Computed values

Compound  Symmetry  Theory  Result
rhombohedral Sc<sub>4</sub>IrAu<sub>2</sub>  R-3m  r2SCAN  states at the Fermi level per eV per atom of its element (Sc 3d) 0.88; states at the Fermi level per eV per atom of its element (Ir 5d) 0.37; states at the Fermi level per eV per atom of its element (Au 5d) 0.15
rhombohedral Y<sub>2</sub>Pd<sub>6</sub>Si  R-3m  r2SCAN  states at the Fermi level per eV per atom of its element (Y 4d) 0.42; states at the Fermi level per eV per atom of its element (Pd 4d) 0.12; states at the Fermi level per eV per atom of its element (Si 3p) 0.34
orthorhombic Li<sub>3</sub>Au<sub>5</sub>  Cmmm  r2SCAN  states at the Fermi level per eV per atom of its element (Au 5d) 0.073
monoclinic La<sub>3</sub>Pd<sub>4</sub>Au<sub>2</sub>  C2/m  r2SCAN  states at the Fermi level per eV per atom of its element (La 5d) 0.69; states at the Fermi level per eV per atom of its element (La 4f) 0.063; states at the Fermi level per eV per atom of its element (Pd 4d) 0.15; states at the Fermi level per eV per atom of its element (Au 5d) 0.073